Simulation summary

* SiTe3Y (P-31m, no. 162): r²SCAN+rVV10 calculated dE_g^dir/d ln V 1.57 eV, bulk modulus 20.3 GPa
* SrHf(BO3)2 (R-3): r2SCAN calculated dE_g^dir/d ln V -2.05 eV, bulk modulus 104 GPa